Calculated properties

When antisite Ga on the N sublattice ($\mathrm{Ga_{N}}$) in wurtzite gallium mononitride (charge +2, spin 1, about C3v symmetry, nucleus: Ga with 4 N at 1.92 to 1.95 Å, 5.01 Å from the atom with the most spin, mean of 6 alike) is calculated with r²SCAN on HSE06 geometries (remark: the isotropic part lacks core polarization; in a test radical the isotropic part was over 25% off the all-electron value), the ⁶⁹Ga isotropic hyperfine coupling is 15.8 MHz and the b(⁶⁹Ga) (axial hf term, A∥ = a + 2b) is 2.02 MHz.

We ran PBEsol on HSE06 geometries on Mn on Ga's site in beta-Ga2O3 (C2/m) (charge +1, spin 3/2, on the Ga site with 6 O at a mean 2.00 Å, about Cs symmetry, nucleus: Ga with 4 O at 1.82 to 1.87 Å, 3.35 Å from the atom with the most spin, mean of 2 alike) (remark: the isotropic part lacks core polarization) and found that its ⁶⁹Ga isotropic hyperfine coupling is 11.4 MHz and its b(⁶⁹Ga) (axial hf term, A∥ = a + 2b) is 1.08 MHz.

We ran HSE on Cr on Ga's site in InGaZnO4 (P2/m) (Ga and Zn ordered in rows, charge 0, spin 3/2, about Cs symmetry, nucleus: Ga with 5 O at 1.86 to 2.20 Å, 3.36 Å from the atom with the most spin, mean of 2 alike) (remark: the isotropic part lacks core polarization) and found that its ⁶⁹Ga isotropic hyperfine coupling is 24.5 MHz and its b(⁶⁹Ga) (axial hf term, A∥ = a + 2b) is 0.94 MHz.